DFT results

Q: What does SOGGA give for the (100) surface plane of ZnInNO in Pca2₁, orthorhombic (slab thickness = 5.9 Å)?
A: The electron affinity is 4.42 eV.

Q: What does r²SCAN give for a Sn-for-Ti substitution (Sn_Ti) (site 2 of 2) in Ti₄MnSe₈ in R3̄m, rhombohedral (1-in-16 replacement)?
A: The largest on-site spin moment is 4.474 μB.